First-principles data

Formula  Case  Functional  Remark  Ionization energy [eV]
PtTe2  sheet, +2.25% uniaxial strain along a shortest lattice vector, other dimensions held  PBEsol  -  4.78
tungsten disulphide  two-dimensional (2D) nanosheet  HSE06@PBE  -  5.91
BiSb$_{3}$S$_{6}$  two-dimensional (2D) nanosheet  PBEsol  -  5.85
Ga$_{6}$TeSe$_{2}$S$_{3}$  two-dimensional (2D) nanosheet, -0.8% uniaxial strain along a shortest lattice vector  optB88-vdW  doubtful  6.01
GST124  two-dimensional (2D) nanosheet  PBE  doubtful  5.01
In2TeSe  sheet, -2% uniaxial strain in its plane, at right angles to a shortest lattice vector  PBEsol  doubtful  5.15
Sn$_{3}$ZnO$_{4}$  two-dimensional (2D) nanosheet  PBEsol  doubtful  5.38
ZrSn2PtSe8  sheet, +2.25% biaxial strain in its plane  PBEsol  -  5.92
Hf2TiS6  sheet, -0.5% biaxial strain in its plane  vdW-DF  -  6.30
Sn3MgO4  sheet, +1.5% biaxial strain in its plane  PBEsol  doubtful  4.69
nickel dibromide  two-dimensional (2D) nanosheet  LDA  -  5.67
SnGeS2Se2  sheet, +1% uniaxial strain along a shortest lattice vector  PBEsol  -  5.88
GeSb$_{2}$Se$_{4}$  two-dimensional (2D) nanosheet, -0.75% biaxial strain in its plane  LDA  doubtful  4.79
Sc2Se2Te  sheet, +1.5% biaxial strain in its plane  PBE  doubtful  5.58
InBiSb$_{4}$Se$_{6}$Te$_{3}$  two-dimensional (2D) nanosheet, +1.2% biaxial strain in its plane  r2SCAN+D4  doubtful  5.59
PbO  sheet  PBEsol  -  4.62